Formula  Space group  Case  Method  Remark  Result
potassium chromium sulfide (KCrS2)  No. 164  -  PBEsol  -  net magnetization 0.75 Bohr magnetons per atom
Ag5Cu  Amm2  -  vdW-DF2  doubtful: it includes the strain energy of another functional's geometry  formation energy from the elements 0.15 eV atom⁻¹
Ba2PI  No. 166  (11-20) slab, thickness t = 9.4 Å  vdW-DF-C09  -  VBM depth below vacuum 2.58 eV
ordered Sn0.5Ge0.5Te  No. 63  -  mBEEF  -  electronic density of states near the Fermi level (within about 0.4 eV) 0.261 states/eV per atom
Hf4MoGe3  I4/mcm  -  PET-OMAD-S (machine-learned potential)  -  single-crystal elastic constant C44 36.74 GPa; Poisson's ratio (Voigt–Reuss–Hill average) 0.317; speed of sound (longitudinal, polycrystalline) 4.293 km/s; transverse acoustic velocity vT in polycrystalline form 2.224 km/s; elastic-constant Debye temperature TD 285.6 K
Hf-Co-Cu compound Hf2CoCu  No. 123  -  PET-OMat-S (machine-learned potential)  -  V/N 16.3 Å³ per atom
Mg3ZnAg2F10  Cm  -  LDA  -  formation energy from the elements -2.85 eV atom⁻¹
Cd8SeSTe6  No. 6  -  r2SCAN  -  formation energy from the elements -0.59 eV atom⁻¹
In5Al3P7As  R3m  neutral As-on-P antisite (site 2 of 7), 64-atom cell, from the pure elements  r2SCAN  -  E_form 0.16 eV
cobalt platinum nickel silicide (CoPt4Ni3Si4)  No. 6  neutral Pt-site vacancy (12-fold site), 24-atom cell, chemical potentials of the pure elements  OFR2  doubtful: it includes the strain energy of another functional's geometry  E_form 1.24 eV
HfSe3  -  neutral Hf vacancy in a sheet, 32-atom cell  LDA  doubtful  E_vac − EF 5.59 eV
reidite (ZrSiO4)  -  Mg replacing Zr, on 1 of 8 sublattice sites  SCAN+rVV10  -  total spin moment ms of the cell 1.998 μ_B; maximum local spin moment 0.180 μ_B
La-Ru-Al compound La5Ru3Al2  No. 199  Mn replacing Ru, on 1 of 12 sublattice sites  PBEsol  doubtful  total spin moment ms of the cell 0.057 μ_B; maximum local spin moment 0.572 μ_B
Mg2Pt9Ga  P4/mmm  -  TPSS  -  electronic density of states near the Fermi level (within about 0.4 eV) 0.714 states/eV per atom
Ca-Mg-Au-In compound CaMgAuIn  No. 12  (110) slab, thickness t = 4.1 Å  HSE12s+SOC  doubtful: it includes the strain energy of another functional's geometry  surface energy per unit area 0.84 J m⁻²
Zr-Cd compound ZrCd3  No. 221  -  PBEsol  -  electronic density of states near the Fermi level (within about 0.2 eV) 0.801 states/eV per atom; average electron speed at the Fermi level 3.911 10⁵ m/s
Sn2Ge3C  P3m1  -  MACE-MPA-0 (machine-learned potential)  -  single-crystal elastic constant C44 21.30 GPa; Poisson's ratio (Voigt–Reuss–Hill average) 0.336; hardness (Vickers, empirical estimate) 3.451 GPa; speed of sound (longitudinal, polycrystalline) 4.023 km/s; transverse acoustic velocity vT in polycrystalline form 2.002 km/s; elastic-constant Debye temperature TD 236.3 K
CaMg2S3  Immm  (010) surface, 8.1 Å film  r2SCAN  -  E_vac − E_CBM 1.68 eV
Sc3NiAl3Si2  -  (10-10) film, about 11 Å thick (on the ordered crystal's own axes), with Y for the outermost Sc  WC  -  E_vac − EF 2.48 eV
mercury lead telluride (Hg3PbTe4)  No. 221  -  LDA  -  formation energy from the elements -0.19 eV atom⁻¹
Ag6InAl  P4/mmm  -  r2SCAN  -  electronic density of states near the Fermi level (within about 0.4 eV) 0.300 states/eV per atom
GaBNP  No. 156  (11-20) slab, thickness t = 9.5 Å  MS0  -  calculated E_gap 1.54 eV
Ta-Pt-Ni compound TaPt3Ni  No. 15  (001) slab, thickness t = 8.9 Å  r2SCAN  -  electronic density of states near the Fermi level (within about 0.2 eV) 0.974 states/eV per atom
La-Au-In compound LaAuIn  -  slab model of the (001) surface, thickness ≈ 12 Å, indices referred to the ordered cell, Ca substituted for the outermost La  HISS+SOC  -  electronic density of states near the Fermi level (within about 0.2 eV) 0.558 states/eV per atom
MgCdSSe  P3m1  (11-20) surface, 4.2 Å film  PBEsol  -  surface energy per unit area 0.38 J m⁻²
Hg4S2SeTe  I-42m  Bi substituting for Te, 1 in 4  r2SCAN  doubtful  total spin moment ms of the cell 0.264 μ_B; maximum local spin moment 0.070 μ_B
RuB  P-6m2  Ag substituting for Ru, 1 in 18  r2SCAN  -  electronic density of states near the Fermi level (within about 0.4 eV) 0.330 states/eV per atom
MnK2Cl4Br2  No. 139  (101) slab, thickness t = 17.0 Å  PBEsol  -  VBM depth below vacuum 6.29 eV
ZnLaSbS  No. 166  Sc replacing La, on 1 of 8 sublattice sites  r2SCAN  -  substitution energy E_sub 1.26 eV
IrSbP  No. 14  (010) slab, thickness t = 12.3 Å  sX-LDA  -  VBM depth below vacuum 5.16 eV
Ca2PtAu  Fm-3m  Y substituting for Ca, 1 in 16  r²SCAN+SOC  -  electronic density of states near the Fermi level (within about 0.4 eV) 0.476 states/eV per atom
Zn2Ag10AsP  No. 139  -  HSE06  -  V/N 18.3 Å³ per atom